Simulation summary

## LaAu₅Si₂ [No. 71]
DFT-r2SCAN results
CIE L*: 76
CIELAB red-green coordinate a*: 5
b* coordinate in CIELAB colour space: 5
CIELAB chroma C*: 7

## W₅Sb₄ [No. 87]
DFT-r2SCAN results
CIE L*: 72
CIELAB red-green coordinate a*: 2
b* coordinate in CIELAB colour space: 1
CIELAB chroma C*: 2

## CoPtGe₄ [No. 166]
DFT-r2SCAN results
CIE L*: 77
CIELAB red-green coordinate a*: 2
b* coordinate in CIELAB colour space: 3
CIELAB chroma C*: 3

## SmPdZn [No. 189]
DFT-r2SCAN results
CIE L*: 78
CIELAB red-green coordinate a*: -2
b* coordinate in CIELAB colour space: 6
CIELAB chroma C*: 7

## ZrRuB4 [Pbam]
DFT-r2SCAN results
CIE L*: 77
CIELAB red-green coordinate a*: -4
b* coordinate in CIELAB colour space: 6
CIELAB chroma C*: 7

## RhPd6Pt [P4/mmm]
DFT-r2SCAN results
CIE L*: 88
CIELAB red-green coordinate a*: 1
b* coordinate in CIELAB colour space: 3
CIELAB chroma C*: 3

## Sc₂Mg₂Hf₃ [No. 65]
DFT-r2SCAN results
CIE L*: 82
CIELAB red-green coordinate a*: 2
b* coordinate in CIELAB colour space: 6
CIELAB chroma C*: 7

## HfPd3Pt4 [Immm]
DFT-r2SCAN results
CIE L*: 84
CIELAB red-green coordinate a*: -3
b* coordinate in CIELAB colour space: 7
CIELAB chroma C*: 8

## Ca4IrCu [C2/c]
DFT-r2SCAN results
CIE L*: 79
CIELAB red-green coordinate a*: -1
b* coordinate in CIELAB colour space: 11
CIELAB chroma C*: 11

## NbIn [No. 11]
DFT-r2SCAN results
CIE L*: 77
CIELAB red-green coordinate a*: 0.00
b* coordinate in CIELAB colour space: 1
CIELAB chroma C*: 1

## Ag₅Zn₂In₂ [No. 2]
DFT-r2SCAN results
CIE L*: 91
CIELAB red-green coordinate a*: 0.00
b* coordinate in CIELAB colour space: 1
CIELAB chroma C*: 1

## RhS₄ [No. 14]
r²SCAN+rVV10 results
CIE L*: 67
CIELAB red-green coordinate a*: 4
b* coordinate in CIELAB colour space: 1
CIELAB chroma C*: 4